DFT results

Calculations on orthorhombic NiMoTi in Fmmm, orthorhombic with SevenNet-l3i5 (machine-learned potential) (remark: doubtful: it relaxed to a cell whose proportions differ from the given one's by over 8%) yield a lowest optical-branch frequency at the BZ center (negative for an imaginary mode) of 82.67 cm-1.